DFT results

(11-20) GaIrSrBa surface (No. 160), 8.7 Å film
functional: DFT-LDA
remark: doubtful: it includes the strain energy of another functional's geometry
surface energy: 0.7 J/m2

InMnF3 (Ama2), (100) surface, 6.1 Å film
functional: r²SCAN
remark: not the ground state
surface energy: 0.2 J/m2

CsSnSb (C2/m), (110) surface, 8.4 Å film
functional: r²SCAN
surface energy: 0.3 J/m2

(001) Pd₅V₂ surface (No. 15), 7.0 Å film
functional: MEAM (force field)
surface energy: 2.3 J/m2

(11-20) ordered MgSe₀.₂₅Te₀.₇₅ surface (No. 160), 8.9 Å film
functional: HSE
surface energy: 0.3 J/m2

NiCuSb2 (P-3m1), (10-10) surface, 14.0 Å film
functional: r²SCAN
surface energy: 0.7 J/m2

(11-20) ZnHg₂MgS₄ surface (No. 160), 6.0 Å film
functional: GGA-PBEsol
surface energy: 0.4 J/m2

(100) Ru₂MoNb₃ surface (No. 65), 8.9 Å film
functional: GGA-PBEsol
surface energy: 2.7 J/m2

(100) SnInMg₂Sr surface (No. 107), 7.0 Å film
functional: AM05
remark: doubtful: it includes the strain energy of another functional's geometry
surface energy: 0.9 J/m2

(110) Mo₂WTa₃ surface (No. 123), 9.0 Å film
functional: GAM
remark: doubtful: it includes the strain energy of another functional's geometry
surface energy: 3.3 J/m2

(11-20) CuAuY₂Si₂ surface (No. 187), 4.2 Å film
functional: r²SCAN+SOC
remark: doubtful: it includes the strain energy of another functional's geometry
surface energy: 1.5 J/m2

MgAg2SiS4 (I-42m), (100) surface, 8.2 Å film
functional: GGA-PBEsol
surface energy: 0.9 J/m2

BaVRuO6 (P312), (11-20) surface, 5.1 Å film
functional: HSE
remark: not the ground state
surface energy: 0.2 J/m2

(11-20) Y₃Sb₂Te surface (No. 164), 8.6 Å film
functional: PET-OMat-S (machine-learned potential)
surface energy: 0.9 J/m2

(110) AlMg₄Ca₅ surface (No. 123), 8.2 Å film
functional: PET-OMat-S (machine-learned potential)
surface energy: 0.5 J/m2

(100) SrO₃ surface (No. 41), 11.7 Å film
functional: r²SCAN+D3(BJ)
surface energy: 0.7 J/m2